DFT results

InGaZnO4 quenched into the amorphous state at 3 K ps⁻¹, 96 O atoms, pristine, quenched model 4
functional: LAK on r2SCAN geometries
remark: such values missed their lab check; a learned potential made the glass
site-averaged absolute value of C_Q for ¹⁷O (all O sites): 3.38 MHz
mean oxygen-17 quadrupolar coupling magnitude C_Q for the 44 atoms with 3 metal nearest neighbours: 4.52 MHz
mean oxygen-17 quadrupolar coupling magnitude C_Q for the 51 atoms with 4 metal nearest neighbours: 2.41 MHz

In-Ga-Zn oxide (amorphous, 10:1:1 metal atomic ratio), 105 O atoms, pristine, quenched model 1
functional: LAK on r2SCAN geometries
remark: such values missed their lab check; a learned potential made the glass
site-averaged absolute value of C_Q for ¹⁷O (all O sites): 2.82 MHz
mean oxygen-17 quadrupolar coupling magnitude C_Q for the 38 atoms with 3 metal nearest neighbours: 4.15 MHz
mean oxygen-17 quadrupolar coupling magnitude C_Q for the 67 atoms with 4 metal nearest neighbours: 2.07 MHz